{"formula": "Ni3B (trinickel boride)", "sg": "Pnma", "case": "r2SCAN-relaxed structure, c < a < b", "xc": "r²SCAN", "mean Fermi velocity [×10⁵ m/s]": 2.75}
{"formula": "Ni2B (dinickel boride)", "sg": "I4/mcm", "case": "r2SCAN lattice parameters and atomic positions", "xc": "LAK", "mean Fermi velocity [×10⁵ m/s]": 4.03}
{"formula": "Rb2Hg7", "sg": "P-3m1", "case": "r2SCAN lattice parameters and atomic positions", "xc": "r²SCAN", "mean Fermi velocity [×10⁵ m/s]": 7.15}
{"formula": "L10 MgIn", "case": "r2SCAN lattice parameters and atomic positions", "xc": "r²SCAN", "mean Fermi velocity [×10⁵ m/s]": 15.2}